First-principles data

Within PBEsol, vacancy-compensated Sm-doped ZrO2 (monoclinic, P21/c) with 18.8% Sm on cation sites and 4.69% vacancies on O sites (fully relaxed Zr26Sm6O61 supercell, one special quasi-random structure) (remark: not checked against measurements) is found to have a direction-averaged optical permittivity of 5.08.